DFT results

Formula & Space group & System & Theory & Result \\
\hline
Cr2SnBi4 & P4/mmm & - & r2SCAN+rVV10 & mass density 9.34 g cm⁻³; signed distance to the hull of all other phases (positive above) 140 meV/atom; E_coh per atom 2.88 eV/atom; D(EF) 0.40 per eV per atom \\
Li4Co2PO4F5 & Cmc21 & - & r2SCAN+U & cell volume per atom 10.4 Å³ per atom \\
IrLi2Se6 & P21/c & spin polarization neglected & DFT-r2SCAN & E_f -0.61 eV/atom \\
ZnAuF3 & P21/c & - & DFT-r2SCAN & cell volume per atom 13.1 Å³ per atom \\